When hexagonal Rb2Si4O9 (space group P6_3/m) is calculated with DFT (r2SCAN), the shallow-donor binding energy in the hydrogenic effective-mass approximation is 193.48 meV, the donor Bohr radius is 5.9 Å and the static relative permittivity ε_r screening a point charge is 6.6.
We ran DFT (r2SCAN) on alpha-AgVO3 and found that its ΔE_f is -1.85 eV atom⁻¹.
We ran DFT (r2SCAN) on a neutral O vacancy in Sc4Zr3O12 (space group P-1) and found that its net magnetic moment of the vacancy supercell relative to the pristine supercell is 0.00 Bohr magnetons.
When rhombohedral Tl3HgRu4O14 (space group R-3m) is calculated with hybrid DFT (HSE06), the calculated band gap E_g is 0.00 eV.
We ran DFT (r2SCAN) on a (100)-oriented orthorhombic BaMgHfSe4 surface (space group Pnma) and found that its specific surface energy is 0.56 J/m2.
We ran r²SCAN+rVV10 on BiSbF7 (space group P1) and found that its stabilization energy due to electron self-trapping is 1.72 eV, its self-trapped electron level depth is 3.53 eV and its self-trapping energy E_ST of an electron polaron on a metal or metalloid atom is 1.72 eV.
We ran DFT (LDA) on WMoRe2 (space group Fm-3m) and found that its ΔE_f is 0.11 eV atom⁻¹.
When c-Hf3N4 is calculated with hybrid DFT (HSE06), the ΔE_f is -1.65 eV atom⁻¹.
When delafossite LaCuO2 (space group R-3m) is calculated with the study of doping limits (r²SCAN, against HSE06's band edges), the p-type doping limit relative to the valence band maximum is 0.46 eV.
We ran DFT (r2SCAN) on Be4TiN4 (space group C2/c) and found that its bulk elastic modulus is 221 GPa.
We ran DFT (r2SCAN) on rhombohedral Sc4Ge2AsSe (space group R-3m) (no spin) and found that its V/N is 20.8 Å³/atom.
When tetragonal V4N5 (space group I4/m) is calculated with a learned potential, on a structure that the potential relaxed and DFT didn't, the MLIP-relaxed volume (no DFT relaxation) is 8.98 Å³/atom, the formation energy from a machine-learning potential on its own relaxed structure without DFT relaxation is -0.912 eV atom⁻¹ and the energy relative to competing phases from a machine-learning potential, on a geometry optimized with the potential but not with DFT is 156 meV per atom.
We ran RPBE on a (001)-oriented tetragonal MnRh2ZnSb surface (space group P4/nmm) (remark: relaxed again to a volume 9% larger than its try's) and found that its adsorption energy of atomic oxygen at the GGA-RPBE level is 0.91 eV, its ΔE_CO* (RPBE) is -0.72 eV and its RPBE adsorption energy difference ΔE_O − ΔE_CO is 1.63 eV.
When monoclinic Ba2Cu2ThSe5 (space group C2/m) is calculated with DD-r²SCANH with spin-orbit coupling, the DD-r2SCANH minimum direct gap minus fundamental gap is 0.15 eV.
When monoclinic Mg8Rh4BeB23 (space group Pm) is calculated with DFT (r2SCAN), the bulk elastic modulus is 186 GPa.
When tetragonal Fe3CrN4 (space group P-4m2) is calculated with DFT (r2SCAN), the magnetization M is 0.24 μB per atom.